Calculated properties

formula; space group; case; method; remark; result; measured
TiTa2Te4; C2/m; -; GGA-PBEsol; -; average volume per atom 23.1 Å³ per atom; -
LiNbO3-type zinc metatitanate; R3c; In substituting for Ti (InTi), 1 out of 14; r2SCAN+D3(BJ); -; substitution energy E_sub 6.74 eV; -
vanadium tungsten silicide (VW2Si6); Immm; (010) facet, slab thickness = 15.6 Å; GGA-PBEsol; -; work function Φ 4.40 eV; -
potassium lead tin selenide (K2PbSn2Se4); C2/m; (010) facet, slab thickness = 6.2 Å; r2SCAN+rVV10; doubtful: it includes the strain energy of another functional's geometry; surface formation energy 0.44 J/m²; -
barium palladium aluminum silicide (BaPdAlSi2); I-4m2; (100) facet, slab thickness = 4.3 Å; r2SCAN+rVV10; doubtful: it includes the strain energy of another functional's geometry; surface formation energy 1.00 J/m²; -
niobium telluride (Nb5Te); C2/m; I substituting for Te (ITe), 1 out of 4; r²SCAN; -; density of states N(E) averaged over approximately E_F ± 0.4 eV 0.717 states/eV per atom; -
Hf-Zr-Co compound HfZr2Co3; P-3m1; (10-10) facet, slab thickness = 11.5 Å; HSE; doubtful; work function Φ 3.55 eV; -
Cd3Al2GaAs3Se3; Cm; -; DFT-LDA; doubtful: it includes the strain energy of another functional's geometry; formation energy referenced to the R3m phases of CdAlAsSe and CdGaAsSe 0.999 meV/atom; -
HfO2; P42/nmc; -; HISS; -; "theoretical max. energy gap near E_F 7.105 eV; theoretical gap between the highest occupied and lowest unoccupied levels 7.105 eV"; HfO2 (monoclinic, P21/c): band gap = 6.0 eV (approximate)
strontium palladium rhodium germanide (SrPdRhGe2); P4/nmm; -; r²SCAN; -; "unit cell dimension a 4.255 angstrom; lattice constant c 10.62 angstrom"; -
nickel metasilicate (001) surface; C2/c; slab thickness = 7.3 Å; HSE; doubtful: the cells may differ in a second way, such as a distortion that only some of them made, so their differences needn't come from the stated change; ionization potential 7.33 eV; -
LaYSeS; R3m; neutral vacant S site (VS), 28 atoms per supercell, pure elements as reference; MS-PBEl; doubtful: it includes the strain energy of another functional's geometry; formation enthalpy 4.55 eV; -
calcium thiosilicate (010) surface; Fddd; slab thickness = 11.9 Å; r2SCAN+D3(BJ)-ATM; -; E_vac − E_CBM 3.10 eV; -
scandium zirconium sulfide (Sc6ZrS8); Fm-3m; neutral antisite Zr on the Sc sublattice (ZrSc), 30 atoms per supercell, pure elements as reference; MS0; doubtful: it includes the strain energy of another functional's geometry; formation enthalpy 1.05 eV; -
AuCuSn2; R-3; (11-20) surface, 7.3 Å film; PET-MAD-S 1.6 (machine-learned potential); -; surface formation energy 0.76 J/m²; -
Ca-Pd compound Ca5Pd2; C2/c; (001) facet, slab thickness = 3.8 Å; GGA-PBEsol; -; surface formation energy 0.70 J/m²; -
Heusler Co2MnGa; Fm-3m; -; GGA-PBEsol; -; "density of states N(E) averaged over approximately E_F ± 0.4 eV 0.711 states/eV per atom; spin polarization near the Fermi level 59.44 %; max. atomic spin moment m_s 2.641 μ_B"; ordered moment = 3 μB (L21, for Mn)
Cu2Al; P-3m1; (10-10) surface, 7.1 Å film; HISS; doubtful: the cells may differ in a second way, such as a distortion that only some of them made, so their differences needn't come from the stated change; density of states N(E) averaged over approximately E_F ± 0.2 eV 0.235 states/eV per atom; -
copper mercury indium sulfide (Cu2HgIn2S5); P1; Al substituting for In (AlIn) (site 1 of 2), 1 out of 8; DFT-LDA; doubtful: it includes the strain energy of another functional's geometry; substitution energy E_sub -1.24 eV; -
Al5As2Sb3 (11-20) surface; R3m; slab thickness = 6.3 Å; HISS; -; theoretical E_g 0.85 eV; -
Ga2Se2Te; I41md; Cl substituting for Se (ClSe), 1 out of 12; revTPSS; doubtful: it includes the strain energy of another functional's geometry; substitution energy E_sub 0.81 eV; -
cobalt(II) oxide (11-20) surface; P63mc; slab thickness = 8.6 Å; r²SCAN; "not the ground state; doubtful: it includes the strain energy of another functional's geometry"; surface formation energy 0.26 J/m²; -
W2NiCuAl4; Pmmm; -; r²SCAN; -; average volume per atom 13.8 Å³ per atom; -
Sc-Ag compound Sc2Ag3; I4/mmm; (110) facet, slab thickness = 7.4 Å; r²SCAN; -; surface formation energy 1.22 J/m²; -
Rb5Cl4I (100) surface; C2/m; slab thickness = 13.6 Å; HSE12s; -; theoretical lowest direct band-gap energy E_dir 4.051 eV; -
molybdenum cobalt gallium selenide (Mo4CoGaSe8); F-43m; -; PET-OMat-S (machine-learned potential); -; "Poisson's ratio ν_H in the Hill approximation 0.323; longitudinal sound velocity v_l (polycrystalline) 4.712 km/s; shear sound speed (polycrystalline) 2.410 km/s; Debye temperature from elastic constants 294.0 K"; -
calcium yttrium zirconium arsenide (CaY2ZrAs4); P2/m; Si substituting for As (SiAs) (next to 1 Ca, 3 Y and 2 Zr), 1 out of 16; HSE; doubtful: it includes the strain energy of another functional's geometry; substitution energy E_sub 2.35 eV; -
AgSbSe3 (100) surface; C2/m; slab thickness = 13.6 Å; MS1; -; work function Φ 5.24 eV; -
Mg-Cu-In compound MgCu2In; -; (110)-cut slab, ~11 Å thick, outermost Cu replaced by Au; BEEF-vdW; -; work function Φ 4.29 eV; -
In3GaN2As2 (010) surface; Cm; slab thickness = 3.8 Å; EV93; -; E_vac − E_CBM 3.20 eV; -
Ag-Cu compound AgCu3; -; (110)-cut slab, approx. thickness: 8 Å, orientation: {100} (parent cubic basis), substitution: Pt for outermost Ag; rev-vdW-DF2; -; work function Φ 5.22 eV; -
Cs2InBr5; P4/mmm; -; GGA-PBEsol; -; "Hill shear modulus 5.07 GPa; VRH-averaged elastic modulus E 13.14 GPa; elastic modulus C11 20.00 GPa; elastic modulus C12 1.80 GPa; elastic modulus C13 5.02 GPa; elastic modulus C33 40.28 GPa"; -